1. W<sub>3</sub>TeSe<sub>5</sub> [Cm]: optB86b-vdW net magnetization 0.00 μB/atom
2. PbI2 [R-3]: HSE theoretical band-gap energy 2.92 eV [measured: PbI2 (P-3m1): band gap = 2.4 eV (approximate)]